Si, gold on a lattice site complexed with an interstitial vanadium atom, charge -1, spin 3/2, about C3v symmetry, nucleus: Si with 4 Si at 2.34 to 2.36 Å, 5.97 Å from the atom with the most spin, mean of 3 alike by HSE06 (remark: sensitive to the k-mesh; the isotropic part lacks core polarization) → ²⁹Si principal hyperfine coupling constant (smallest in magnitude) -4.18 MHz, ²⁹Si hyperfine parameter A2 (principal values ordered by magnitude) -4.23 MHz, ²⁹Si A-tensor eigenvalue of greatest magnitude -5.29 MHz
4H-SiC (P63mc), Cl on C's site next to Ga on Si's site, 4H polytype, charge +1, spin 1/2, on the hexagonal site of C and the hexagonal site of Si, about Cs symmetry, nucleus: Si with 3 C at 1.83 Å, 1 Cl at 2.47 Å and 3 Si at 2.62 to 2.63 Å, with the most spin by HSE06 (remark: the isotropic part lacks core polarization) → ²⁹Si principal hyperfine coupling constant (smallest in magnitude) -67.5 MHz, ²⁹Si hyperfine parameter A2 (principal values ordered by magnitude) -67.6 MHz, ²⁹Si A-tensor eigenvalue of greatest magnitude -206 MHz